{"formula": "tetragonal magnesium zinc nitride (Mg2ZnN2)", "sg": "I4/mmm", "case": "(100) slab, 4.7 Å thick layer", "xc": "DFT-LDA", "remark": "doubtful: it includes the strain energy of another functional's geometry", "E_surf [J m⁻²]": 1.93}
{"formula": "orthorhombic yttrium aluminum sulfide (Y4AlS3)", "sg": "Cmmm", "case": "Cd substituting for Al (Cd(Al)), 1/4 substitution", "xc": "r2SCAN+SOC", "density of electronic states g(E) within roughly 0.4 eV on either side of the Fermi level [states/eV per atom]": 0.356}
{"formula": "rhombohedral MoSSe", "sg": "R3m", "case": "2D sheet, layer count 2", "xc": "r2SCAN+D3(BJ)+SOC", "cleavage energy [J m⁻²]": 0.47}
{"formula": "rhombohedral barium gold germanide (BaAu6Ge)", "sg": "R-3m", "xc": "TM", "density of electronic states g(E) within roughly 0.2 eV on either side of the Fermi level [states/eV per atom]": 0.338}
{"formula": "trigonal tungsten molybdenum nitride (WMo5N3)", "sg": "P3m1", "case": "neutral W monovacancy (V(W)), 36 atoms per supercell", "xc": "DFT (r2SCAN)", "density of electronic states g(E) within roughly 0.4 eV on either side of the Fermi level [states/eV per atom]": 0.551}
{"formula": "Pt-Sn-Bi compound Pt2SnBi", "case": "(001)-oriented slab, approximately 15 Å in thickness, {10-10}-oriented in the parent hexagonal frame, arsenic in place of the outermost bismuth", "xc": "DFT (r2SCAN)", "remark": "doubtful", "density of electronic states g(E) within roughly 0.2 eV on either side of the Fermi level [states/eV per atom]": 0.477}
{"formula": "tetragonal Cs2Sr2AsBi", "sg": "P4mm", "case": "neutral As self-interstitial (As(i)), 24 atoms per supercell", "xc": "evGW0@r2SCAN", "calculated largest gap near EF [eV]": 0.963, "calculated energy gap between occupied and unoccupied states [eV]": 0.963}
{"formula": "Fe9AlGa2", "sg": "P-3m1", "xc": "HSE03", "net magnetization [μB per atom]": 2.11}